According to ωB97M-V//ωB97X-D3(BJ), the gas-phase dissociation HfF3(NH2)⁺ → HfF2(NH2) + F⁺ (remark: not checked against measurements) has a dissociation energy (T = 0 K) of 14.39 eV.
At the ωB97M-V//ωB97X-D3(BJ) level, the gas-phase dissociation Ir(EtCp)2⁺ → Ir(EtCp)⁺ + EtCp (remark: not checked against measurements) shows a dissociation energy (T = 0 K) of 7.04 eV.
At the ωB97M-V//ωB97X-D3(BJ) level, the gas-phase dissociation HfCpMe2⁺ → HfCpMe⁺ + CH3 (remark: not checked against measurements) shows a dissociation energy (T = 0 K) of 3.26 eV.
At the ωB97M-V//ωB97X-D3(BJ) level, formation of the I⁺ fragment ion from gaseous OsI₃⁺ by neutral loss of OsI₂ (remark: not checked against measurements; includes a large, rough spin-orbit shift) shows a dissociation energy (T = 0 K) of 3.91 eV.
At the ωB97M-V//ωB97X-D3(BJ) level, formation of the F⁺ fragment ion from gaseous WF₅(SH)⁺ by neutral loss of WF₄(SH) (remark: not checked against measurements) shows a dissociation energy (T = 0 K) of 11.51 eV.
According to ωB97M-V//ωB97X-D3(BJ), formation of the Cl⁺ fragment ion from gaseous SiF₂Cl⁺ by neutral loss of SiF₂ (remark: not checked against measurements) has a dissociation energy (T = 0 K) of 7.01 eV.
At the ωB97M-V//ωB97X-D3(BJ) level, TiH₂Cl⁻(g) → TiH₂(g) + Cl⁻(g) (remark: not checked against measurements) shows a dissociation energy (T = 0 K) of 2.67 eV.
At the ωB97M-V//ωB97X-D3(BJ) level, SiFI₃⁻(g) → SiFI₂(g) + I⁻(g) (remark: not checked against measurements) shows a dissociation energy (T = 0 K) of 1.66 eV.
According to ωB97M-V//ωB97X-D3(BJ), TiF(OH)₃⁻(g) → Ti(OH)₃(g) + F⁻(g) (remark: not checked against measurements) has a dissociation energy (T = 0 K) of 3.06 eV.
According to ωB97M-V//ωB97X-D3(BJ), the CFClBr⁺ + H dissociation pathway of isolated CHFClBr⁺ (remark: not checked against measurements) has a dissociation energy (T = 0 K) of 1.44 eV.
According to ωB97M-V//ωB97X-D3(BJ), the gas-phase dissociation MoH2Cl4⁻ (rearranged) → MoH2Cl3 + Cl⁻ (remark: not checked against measurements; unsure, as CCSD(T) disagrees) has a dissociation energy (T = 0 K) of 2.50 eV.
According to ωB97M-V//ωB97X-D3(BJ), the gas-phase dissociation MgCl(OiPr)⁺ → Mg(OiPr)⁺ (rearranged) + Cl (remark: not checked against measurements) has a dissociation energy (T = 0 K) of 2.78 eV.